Calculated properties

1. low-density amorphous structure of InGaZnO4 at 5.24 grams per cubic centimetre, O atom (of a hydroxyl; neighbours In at 2.02 Å (which has 4 O), In at 2.12 Å (5 O); H at 0.996 Å; 1.0 Å from the defect) at interstitial H (charge +1; as a hydroxyl; nearest metals Zn at 2.4 Å, In at 2.5 Å, In at 2.7 Å, In at 2.7 Å and Zn at 3.6 Å): LAK on r2SCAN geometries (remark: such values missed their lab check; a learned potential made the glass) ¹⁷O quadrupole coupling constant (C_Q) 6.62 MHz, electric-field-gradient (EFG) asymmetry η 0.43